DFT results

Task: estimate the PET-OMAD-S (machine-learned potential) result for intermetallic SrCaSn [F-43m, no. 216].
Answer: modulus of rigidity (Hill average) 10.32 GPa, aggregate Young's modulus Y (VRH) 27.53 GPa, c11 47.78 GPa, c12 17.55 GPa, c44 7.96 GPa and Voigt-Reuss-Hill Poisson ratio ν_VRH 0.334

Task: estimate the MACE-MPA-0 (machine-learned potential) result for SrAs2SeS3 [P1].
Answer: modulus of rigidity (Hill average) 9.79 GPa, aggregate Young's modulus Y (VRH) 25.28 GPa, highest Gamma-point phonon wavenumber of the calculated cell 361.5 cm⁻¹, ΔH_mix relative to SrAs2S4 (P1) and SrAs2Se4 (P1) -6.502 meV/atom, Voigt-Reuss-Hill Poisson ratio ν_VRH 0.292 and longitudinal wave speed cL in a polycrystal 3.130 km s⁻¹

Q: What does SevenNet-0 (machine-learned potential) give for VMoMnFeAl [R3m, no. 160]?
A: The modulus of rigidity (Hill average) is 38.24 GPa, the aggregate Young's modulus Y (VRH) is 106.6 GPa, the c11 is 217.7 GPa, the c12 is 137.0 GPa, the c13 is 127.9 GPa and the c33 is 287.8 GPa.

Task: estimate the MACE-MPA-0 (machine-learned potential) result for intermetallic Ti5VPd3 [Fmm2, no. 42].
Answer: modulus of rigidity (Hill average) 46.07 GPa, aggregate Young's modulus Y (VRH) 125.2 GPa, highest Gamma-point phonon wavenumber of the calculated cell 305.8 cm⁻¹, ΔH_mix relative to Ti2Pd (I4/mmm) and V2Pd (I4/mmm) 23.57 meV/atom, Voigt-Reuss-Hill Poisson ratio ν_VRH 0.359 and longitudinal wave speed cL in a polycrystal 5.408 km s⁻¹